DFT results

Task: estimate the r2SCAN+rVV10 result for a loss peak (mostly the Si-H stretch of SiH bonded to three Si) in the infrared difference spectrum (after less before, reacting groups only, field normal to the surface, 20 cm-1 line width) of the step SiH2Cl2(g) → SiHCl2* + H* (at two bonded surface atoms (bare Ge and bare Ge)) on otherwise H-saturated Si(110) surface (1.3 nm² surface cell) (remark: the product may have lower forms).
Answer: ω_harm 2140 cm^-1

Task: estimate the r2SCAN result for a Ge-on-Si substitution adjacent to a C-on-Si substitution (Ge_Si–C_Si) in quartz (silicon dioxide) [P3221] (charge 0, C1 symmetry, local vibrational mode: the 4th highest of 5, in a phonon gap) (remark: its lab check passed, but had no case like this).
Answer: harmonic vibrational wavenumber 934 cm^-1 and harmonic frequency with ¹³C substituted for ¹²C at the defect C atom 924 cm^-1